Simulation summary

We ran r²SCAN on a Zn atom (bonded to 5 O; to 4 O without the defect; 2.76 Å from the defect) at an O vacancy (charge +2; the missing O was bonded to 1 In, 1 Ga and 1 Zn; nearest metals In at 1.8 Å, Zn at 2.1 Å, Ga at 2.5 Å, Zn at 2.8 Å and Zn at 3.1 Å) in amorphous InGaZnO4 with a low mass density of 5.24 g cm⁻³ (remark: not checked against measurements; a learned potential made the glass; includes a lasting rearrangement of the glass; without the cell's charged background, about 0.2 eV higher per unit of positive charge; with the core hole its sign may differ) and found that its initial-state zinc 1s core-electron binding energy minus its mean value in the film without defects is 0.28 eV and its ΔE_B(Zn 1s, initial state) with respect to the same site in the defect-free cell is 0.34 eV.